With PBEsol, we obtain for a neutral Nb-on-Mo antisite (site 2 of 5) in NbWMo14 [P4/mmm] (32-atom cell) a density of states within about 0.4 eV of the Fermi level of 0.565 states/eV per atom.
With HSE06+D3(BJ), we obtain for Sb_Ta in Sn3TaS7Se [P3m1, no. 156] (1/4 substitution) a density of states within about 0.4 eV of the Fermi level of 0.106 states/eV per atom.
With PBEsol, we obtain for a neutral Ir vacancy (site 1 of 2) in Ir3Rh5 [Pmm2] (32-atom cell) a density of states within about 0.4 eV of the Fermi level of 1.191 states/eV per atom.
Calculations on Sc8RuCu2 [P-1] with BEEF-vdW yield a density of states within about 0.4 eV of the Fermi level of 0.881 states/eV per atom.
Calculations on Ca2Zn6Si3 [P31m] with HSE06 yield a density of states within about 0.4 eV of the Fermi level of 0.175 states/eV per atom.
With HSE06, we obtain for Cu4CaSi3 [P4/mmm, no. 123] a density of states within about 0.4 eV of the Fermi level of 0.292 states/eV per atom.
With HSE06, we obtain for Sb substituting for Si (4-fold site) in Ca2MgCu4Si3 [P-4m2] (1 in 12) a density of states within about 0.4 eV of the Fermi level of 0.315 states/eV per atom.
Calculations on Y4PoTe3 [Pm-3m, no. 221] with rev-vdW-DF2 yield a density of states within about 0.4 eV of the Fermi level of 0.569 states/eV per atom, a shear modulus (Hill average) of 20.37 GPa, a Young's modulus (Hill average) of 55.20 GPa, a highest zone-centre vibration of the computed cell of 167.3 cm⁻¹ and a Poisson's ratio (Hill average) of 0.355.
Calculations on v_N^{0} (site 4 of 6) in NbTi4ZrN6 [P3m1, no. 156] (calculated in a cell of 48 atoms) with PBEsol (remark: doubtful: the cells may differ in a second way, such as a distortion that only some of them made, so their differences needn't come from the stated change) yield a density of states within about 0.4 eV of the Fermi level of 0.399 states/eV per atom.
With LDA, we obtain for InZn6Sr2 [P-3m1, no. 164] a density of states within about 0.4 eV of the Fermi level of 0.456 states/eV per atom.
Calculations on Pt_Cu in In2Cu2Sb [C2/m, no. 12] (1/12 substitution) with LDA yield a density of states within about 0.4 eV of the Fermi level of 0.401 states/eV per atom.
With HSE06, we obtain for W2Nb2STe7 [P3m1, no. 156] a density of states within about 0.4 eV of the Fermi level of 0.375 states/eV per atom.